Task: estimate the derived from G0W0 from HSE06 result for K2CS3·2H2O in P1.
Answer: ΔEg (G₀W₀ − HSE06) 1.66 eV

Q: What does derived from G0W0 from HSE06 give for tantalum oxide dichloride in C2/m, no. 12?
A: The ΔEg (G₀W₀ − HSE06) is 0.87 eV.

Task: estimate the derived from G0W0 from HSE06 result for KNaO in Cmcm, no. 63.
Answer: ΔEg (G₀W₀ − HSE06) 1.29 eV

Q: What does derived from G0W0 from HSE06 give for LiCaBi in Pnma, no. 62?
A: The ΔEg (G₀W₀ − HSE06) is 0.46 eV.

Task: estimate the derived from G0W0 from HSE06 result for Ba4SbCl5 in Immm.
Answer: ΔEg (G₀W₀ − HSE06) 0.94 eV

Task: estimate the derived from G0W0 from HSE06 result for rubidium peroxide in Immm, no. 71 (start: HSE06).
Answer: ΔEg (G₀W₀ − HSE06) 1.64 eV

Q: What does derived from G0W0 from HSE06 give for KBaPtF7 in P1, no. 1?
A: The ΔEg (G₀W₀ − HSE06) is 2.75 eV.

Task: estimate the derived from G0W0 from HSE06 result for cubic perovskite cesium tin trichloride.
Answer: ΔEg (G₀W₀ − HSE06) 0.89 eV